Calculated properties

According to HSE06 hybrid DFT, the (100) surface of Ba3Ge4 (Immm) (4.2 Å film) has a computed bandgap energy of 0.00 eV.

At the r2SCAN meta-GGA level, the (11-20) facet of trigonal MoAlN₂ (No. 156) (6.0 Å thick layer) shows a computed bandgap energy of 0.40 eV.

At the DFT (PBEsol) level, the (100) facet of orthorhombic K₂PtSb₂ (No. 63) (10.3 Å thick layer) (remark: doubtful: the cells may differ in a second way, such as a distortion that only some of them made, so their differences needn't come from the stated change) shows a computed bandgap energy of 0.00 eV.

At the r²SCAN+SOC level, the (100) facet of tetragonal FePd₃ (No. 139) (3.8 Å thick layer) shows a computed bandgap energy of 0.00 eV. Experimentally, bulk FePd3 (Pm-3m) has a band gap of 0 eV (a metal, no gap).

At the HISS level, the (001) facet of orthorhombic Ca₂BN₂F (No. 62) (9.9 Å thick layer) shows a computed bandgap energy of 4.04 eV.

According to DFT (PBEsol), the (001) facet of triclinic Ba₂Se₃ (No. 2) (13.0 Å thick layer) has a computed bandgap energy of 1.54 eV.

At the BEEF-vdW level, cubic Cs₂ThI₆ (No. 225) shows a computed bandgap energy of 2.94 eV.

According to DFT (PBEsol), the (10-10) facet of rhombohedral AcOH (No. 166) (6.0 Å thick layer) has a computed bandgap energy of 1.60 eV.

At the HSE12s level, rhombohedral Sb₆TeO₁₂ (No. 148) shows a computed bandgap energy of 4.22 eV.

At the HSE06 hybrid DFT level, the (100) facet of triclinic Li₅CuO₄ (No. 2) (6.6 Å thick layer) shows a computed bandgap energy of 3.00 eV.

According to evGW0@PBEsol, monoclinic MgZn₃Si₄N₈ (No. 5) has a computed bandgap energy of 4.67 eV.

At the HSE06 hybrid DFT level, the (110) facet of tetragonal Mn₃Co₅Ni₂ (No. 123) (3.4 Å thick layer) (remark: not the ground state) shows a computed bandgap energy of 0.00 eV.